First-principles data

Pb3FeNb2O9 in P-3m1, No. 164 (constrained to the Ba3FeNb2O9 lattice) was studied in r²SCAN, where its density of states within about 0.4 eV of the Fermi level equals 0.150 states/eV per atom, its spin polarisation near the Fermi level equals -84.60 % and its largest spin moment on one atom equals 3.693 μB.